Simulation summary

Task: estimate the LDA result for GaN₄Ti₈ (#87).
Answer: ΔEf -1.5 eV/atom

Q: What does r2SCAN+rVV10 give for BeCdS₂ (#33)?
A: The density ρ is 4.08 g/cm^3, the energy above the lowest-energy combination of other phases is 25 meV atom⁻¹ and the E_coh is 3.83 eV/atom.

Q: What does r²SCAN give for LiN₂Nb (#62)?
A: The calculated bandgap energy is 1.5 eV.

Q: What does r²SCAN give for Ca11Cd(O2)6F12 (P1)?
A: The G is 43 GPa and the E is 111 GPa.